Computed values

- Cu at the Σ5 (001) twist grain boundary in bcc Mo, most stable site, one solute atom per 0.99 nm²: r²SCAN minimum Cu-Mo distance from the solute 2.53 angstrom, q_Bader of the Cu solute -0.55 e, Voronoi volume of the Cu solute 15.1 Å³